compound; case; theory; remark; Bader charge of Al (ground state) [e]; Bader charge of Al (with the core hole, counting its charge) [e]
pristine (0001) facet of α-phase Al2O3; "surface Al atom (bonded to 3 O, and to O of the adsorbate; 0.5 Å above the adsorbate-free surface's top heavy atom) beside reacted acetylacetone (enol) (split into C5H7O2 (on Al) and H (on O)), surface concentration Γ = 0.73 nm⁻²"; r²SCAN on r²SCAN+rVV10 geometries; other products may be lower; 2.49; 2.98